formula; system; method; remark; free energy difference at 25 °C between the two points that fix the ωB97M-V barrier (upper minus lower) [kJ mol⁻¹]
neutral Si–N bond hydrolysis in Si(NH2)3–NHSi(CH3)3 (SiCN cluster model) in water; model with 3 extra explicit waters, reacting associatively in pure water; B3LYP-D4/C-PCM; "this method missed its lab check; ωB97M-V's Si-N barriers are far below those from measured etch rates"; 76.3
aqueous Si-N acid hydrolysis of Si(OH)3-NH2 (SiN cluster model) with H3O⁺; with 4 extra explicit water molecules and 1 M etchant, via an associative route; B3LYP-D4/C-PCM; "this method missed its lab check; ωB97M-V's Si-N barriers are far below those from measured etch rates"; 19.9
aqueous-phase attack of the OH⁻ ion that cleaves the Si–N bond of Si(OH)3-NH2 (a cluster representing silicon nitride); no further explicit waters, etchant at 1 mol/L, associative path; B3LYP-D4/C-PCM; "this method missed its lab check; with so few waters the separated reactants lie too high, so the etchant seems too reactive; ωB97M-V's Si-N barriers are far below those from measured etch rates"; 88.9
the aqueous cleavage of the Si-N bond of Si(NH2)2(OH)-NHSiH3 (a cluster model of silicon nitride) by HF2⁻ with NH4⁺; 3 further explicit waters, etchant at 1 mol/L, its parts already together, associative path; B3LYP-D4/C-PCM; "this method missed its lab check; probably overstates the barrier, as another protonated group would leave first; ωB97M-V's Si-N barriers are far below those from measured etch rates"; 34.9